Simulation summary

Task: estimate the DFT (PBE) result for Al4 As1 Sb3 in P3m1, No. 156.
Answer: shear modulus (Hill average) 29.68 GPa, Young's modulus (Hill average) 74.86 GPa, elastic constant C11 94.93 GPa, elastic constant C12 34.23 GPa and elastic constant C13 25.08 GPa

Task: estimate the DFT (r2SCAN) result for Co in Im3̄m, No. 229 (remark: doubtful: the cell is unstable against strain in DFT).
Answer: shear modulus (Hill average) 100.9 GPa, Young's modulus (Hill average) 259.4 GPa, Poisson's ratio (Hill average) 0.286, longitudinal speed of sound in a polycrystal 6.138 km/s, transverse speed of sound in a polycrystal 3.362 km/s and elastic Debye temperature 502.4 K
Measurements on Co (P63/mmc) find a shear modulus of 76.3 GPa, a Young's modulus of 209 GPa (298 K) and a transverse speed of sound of 3000 m/s. Measurements on Co (hcp, P63/mmc) find a longitudinal speed of sound of 5798 m/s (polycrystal) and a Debye temperature of 445 K. Measurements on Co (α (hexagonal), P63/mmc) find a Poisson's ratio of 0.32.

Q: What does MACE-MPA-0 (machine-learned potential) give for Hf1 Ni6 Ta1 in P6̄m2, No. 187?
A: The shear modulus (Hill average) is 87.96 GPa, the Young's modulus (Hill average) is 230.8 GPa, the elastic constant C11 is 337.8 GPa, the elastic constant C12 is 152.4 GPa, the elastic constant C13 is 134.2 GPa and the elastic constant C33 is 325.5 GPa.

Q: What does DFT (PBEsol) give for P4 Zn1 in P2₁/c, No. 14?
A: The shear modulus (Hill average) is 37.43 GPa, the Young's modulus (Hill average) is 94.98 GPa, the Poisson's ratio (Hill average) is 0.269, the longitudinal speed of sound in a polycrystal is 5.782 km/s, the transverse speed of sound in a polycrystal is 3.251 km/s and the elastic Debye temperature is 412.9 K.

Q: What does MACE-MPA-0+D3(BJ) (machine-learned potential) give for Mg1 O2 Pb1 in P4mm, No. 99?
A: The shear modulus (Hill average) is 20.82 GPa, the Young's modulus (Hill average) is 54.30 GPa, the elastic constant C11 is 125.2 GPa, the elastic constant C12 is 92.03 GPa, the elastic constant C13 is 20.16 GPa and the elastic constant C33 is 33.05 GPa.

Q: What does PET-OMat-S (machine-learned potential) give for Hf4Al2CN in P-3m1?
A: The shear modulus (Hill average) is 94.49 GPa, the Young's modulus (Hill average) is 231.9 GPa, the elastic constant C11 is 264.1 GPa, the elastic constant C12 is 66.81 GPa, the elastic constant C13 is 90.93 GPa and the elastic constant C33 is 249.1 GPa.

Q: What does PET-MAD-S 1.6+D3(BJ) (machine-learned potential) give for As1 In3 P1 Sb1 in Cm, No. 8?
A: The shear modulus (Hill average) is 24.31 GPa and the Young's modulus (Hill average) is 63.64 GPa.

Q: What does PET-OMAD-S (machine-learned potential) give for Ge3 S8 Si1 in R3̄m, No. 166?
A: The shear modulus (Hill average) is 43.23 GPa, the Young's modulus (Hill average) is 104.8 GPa, the elastic constant C11 is 122.3 GPa, the elastic constant C12 is 30.65 GPa, the elastic constant C13 is 25.26 GPa and the elastic constant C33 is 140.7 GPa.

Task: estimate the PET-OMat-S (machine-learned potential) result for Al1 C1 Hf1 Nb1 in P3̄m1, No. 164.
Answer: shear modulus (Hill average) 100.8 GPa, Young's modulus (Hill average) 245.1 GPa, elastic constant C11 272.4 GPa, elastic constant C12 68.21 GPa, elastic constant C13 89.64 GPa and elastic constant C33 255.2 GPa

Q: What does SevenNet-l3i5 (machine-learned potential) give for Ag1 Ni2 Sn2 in P3m1, No. 156?
A: The shear modulus (Hill average) is 27.86 GPa, the Young's modulus (Hill average) is 76.41 GPa, the elastic constant C11 is 139.5 GPa, the elastic constant C12 is 91.00 GPa, the elastic constant C13 is 70.78 GPa and the elastic constant C33 is 148.0 GPa.

Task: estimate the PET-OMat-S+D3(BJ) (machine-learned potential) result for As1 In2 P1 in Pmn2₁, No. 31.
Answer: shear modulus (Hill average) 28.18 GPa, Young's modulus (Hill average) 72.86 GPa, Poisson's ratio (Hill average) 0.292, Vickers hardness (empirical estimate) 4.256 GPa, longitudinal speed of sound in a polycrystal 4.317 km/s and transverse speed of sound in a polycrystal 2.338 km/s

Q: What does MACE-MPA-0 (machine-learned potential) give for Co1 Cu1 W1 in P3₁12, No. 151?
A: The shear modulus (Hill average) is 66.31 GPa, the Young's modulus (Hill average) is 181.4 GPa, the elastic constant C11 is 367.4 GPa, the elastic constant C12 is 187.0 GPa, the elastic constant C13 is 147.3 GPa and the elastic constant C33 is 367.9 GPa.

Task: estimate the EAM (force field) result for Al1 Cu2 Ni2 in R3̄m, No. 166 (remark: doubtful: it relaxed to a cell whose proportions differ from the given one's by over 8%).
Answer: shear modulus (Hill average) 39.41 GPa, Young's modulus (Hill average) 103.5 GPa, elastic constant C11 163.1 GPa, elastic constant C12 67.30 GPa, elastic constant C13 48.92 GPa and elastic constant C33 173.3 GPa

Q: What does DFT (PBE) give for Mg1 O2 Zn1 in P3m1, No. 156?
A: The shear modulus (Hill average) is 44.42 GPa, the Young's modulus (Hill average) is 118.9 GPa and the energy relative to the Pmn21 structure is -15.38 meV/atom.

Task: estimate the SevenNet-l3i5 (machine-learned potential) result for N3 Nb1 Ta2 in P6̄, No. 174.
Answer: shear modulus (Hill average) 126.5 GPa, Young's modulus (Hill average) 327.7 GPa, elastic constant C11 392.9 GPa, elastic constant C12 226.6 GPa, elastic constant C13 153.0 GPa and elastic constant C33 549.7 GPa

Task: estimate the PET-OMAD-S (machine-learned potential) result for Ge3 S1 Te2 in P3̄m1, No. 164.
Answer: shear modulus (Hill average) 30.13 GPa, Young's modulus (Hill average) 76.89 GPa, elastic constant C11 95.29 GPa, elastic constant C12 31.50 GPa, elastic constant C13 46.38 GPa and elastic constant C33 75.62 GPa